| Crystal | Space group | Case | Functional | Result |
|---|---|---|---|---|
| MoCu₃S₄ | Imm2 | - | r²SCAN | volume per atom 19.4 A^3/atom |
| La₂TaNbO₈ | P1̄ | - | HSE06 | calculated VBM–CBM gap 5.08 eV |
| Pd₂AuCuSn₄ | P312 | - | LDA | calculated VBM–CBM gap 0.00 eV |
| CaLaIrCo | Amm2 | - | PET-OMat-S (machine-learned potential) | K_0 54 GPa |
| Pt2Co3In3 | P-62m | - | PET-OMat-S (machine-learned potential) | formation energy -0.01 eV atom⁻¹ |
| Ru₅Pt₄ | I4/mmm | +1% uniaxial strain along [110] | HSE06 | electronic density of states near the Fermi level (within about 0.2 eV) 0.569 states/eV per atom; strain energy 1.738 meV/atom; σ (uniaxial, tension positive) 4.018 GPa |
| Ir₃AlB | R3̄m | - | r²SCAN | volume per atom 13.7 A^3/atom |
| LuAuTe₂ | R3̄m | - | MS0 | electronic density of states near the Fermi level (within about 0.2 eV) 0.141 states/eV per atom |
| NaLiSnF₆ | P312 | - | HSE06 | calculated VBM–CBM gap 7.64 eV |
| In₄AlP₄As | R3m | - | r²SCAN+rVV10 | effective mass of electrons 0.09 m0 |
| Pd₇Ge | Fm3̄m | +2.4% biaxial strain in the (001) plane | r²SCAN | volume per atom 15.0 A^3/atom |
| Fe₂AgGa₃ | P4/mmm | spins ferromagnetic | LDA | magnetic moment 0.12 μ_B/atom |